1. hydroxylated α-cristobalite SiO₂(101) (4.9 OH/nm², single silanols), etch step (*O)3SiBr + H2O(g) → (*O)2SiBr(OH) + *OH (H2O breaking the Si-O back bond), periodic slab with a lateral area of 1.63 nm²: RPBE//r²SCAN+rVV10 (remark: not checked against measurements) ΔE_ads prior to reaction (< 0 when bound) -0.30 eV, ΔE (separated reactants → product) 1.75 eV, reaction energy ΔE at the best site identified (product minus isolated reactants) 0.28 eV
2. H-covered Si(001)-2×1, reaction Si2H6(g) + H* → Si2H5* + H2(g) (exchange with a surface group; the molecule's Si atom gives one of its own H atoms to the leaving group, and takes the surface's) at a surface Si atom, 2.36 nm² cell: r²SCAN+rVV10 (remark: not checked against measurements) adsorption energy of the reactant before it reacts (negative values mean binding) -0.34 eV, reaction energy from separated reactants to separated products -0.30 eV, reaction energy ΔE, separated reactants → adsorbed products (before desorption) -0.35 eV, energy needed to release the adsorbed product into the gas phase 0.05 eV